Calculated properties

Crystal, Case, Theory, Remark, Result
W replacing Ni at a (011) twin boundary in NiSi (MnP-type), 3.01 at/nm² of solute, r2SCAN, -, minimum W-Si distance 2.36 Å; minimum W-Ni distance 2.63 Å; tungsten solute charge by Bader partitioning 0.19 e; additional expansion perpendicular to the boundary plane vs. the clean boundary 0.14 Å
bare molybdenum (110) substrate, "band of the bend of NH bonded to C and two Mo (mixed with the bend of CH bonded to two C and two Mo; the highest in wavenumber of 3 such; one mode per cell) at the reacting site after the step aniline → NHPh* + H* (aniline dissociates at a bond to H), cell area 1.1 nm²", PBEsol, such values missed their lab check in r2SCAN+rVV10; the product may have lower forms, harmonic frequency 1112 cm⁻¹
amorphous In-Ga-Zn oxide (In:Ga:Zn = 2:1:1), "O atom (bonded to 3 In and 1 Ga; 2.61 Å from the defect) at an O vacancy holding one H (charge +1; as H on metal; the missing O was bonded to 1 In, 2 Ga and 1 Zn; nearest metals Ga at 1.8 Å, Zn at 1.8 Å, In at 2.2 Å, Ga at 2.9 Å and In at 3.7 Å)", r2SCAN, "not checked against measurements; a learned potential made the glass; without the cell's charged background, about 0.2 eV higher per unit of positive charge; with the core hole its sign may differ", initial-state O 1s core-level binding energy shift relative to the O average in the defect-free film 1.00 eV; initial-state ΔBE(O 1s) vs. the same atom without the defect -0.09 eV
reaction ZrBr* + H* → Zr* + HBr* on Si-terminated ZrSi2(021) (axes c < a < b), -, rev-vdW-DF2, "this method missed its lab check; the path's real top is probably higher; probably too high; only an estimate, as no saddle converged; the top lies below the separated reactants or products", activation energy relative to the separately adsorbed reactants 2.53 eV
amorphous In-Ga-Zn oxide (In:Ga:Zn = 2:1:2), "In atom (bonded to 6 O; 3.92 Å from the defect) at an O vacancy (charge 0; the missing O was bonded to 2 In and 2 Ga; nearest metals In at 1.9 Å, Ga at 2.1 Å, Ga at 2.2 Å, In at 2.4 Å and Zn at 2.9 Å)", HSE06 on r2SCAN geometries, "such values missed their lab check, which had only other elements; a learned potential made the glass; it may ionize in a larger cell", ¹¹⁵In C_Q 116 MHz
reaction ScCp2Cl* → ScCp2* + Cl* on Al/Sc-terminated Al3Sc(111) precovered with 6.9 Cl per nm², surface cell area 2.03 nm², rev-vdW-DF2, "this method missed its lab check on clean surfaces' barriers; an adsorbed state may be short-lived; the barrier may be too high, as the path starts above the reactants' lowest state", activation barrier relative to the adsorbed reactant 0.84 eV
Al(C2H5)I2 + HI → AlI3 + C2H6 (gas-phase protonolysis), -, ωB97X-D3(BJ), -, entropy of reaction at 298 K and 1 bar -15.5 J/(mol K); change in zero-point energy on reaction 14.4 kJ/mol
(101)-oriented alpha-cristobalite SiO2 with 4.9 Q3 Si-OH surface sites per nm², "band of the O-H stretch of OH bonded to Si (one mode per cell) at the reacting site before the step B-O-H* + HfCl4 → B-O-HfCl3* + HCl (earlier: BCl3 binds at O-H and loses Cl as HCl, then H2O replaces the grafted group's Cl with OH, releasing HCl (twice)), cell area 1.6 nm²", rev-vdW-DF2, -, average length of the bonds undergoing the stretching vibration 0.976 Å